scandium trialuminide [Pm-3m], V_Al–Br complex, bromine with 4 Sc and 8 Al in its coordination shell / DFT-r2SCAN / shortest Br-Sc interatomic distance: 2.88 angstrom / shortest Br-Al interatomic distance: 3.02 angstrom / distance from Br to the nearest ideal Al lattice site (vacant): 0.00 angstrom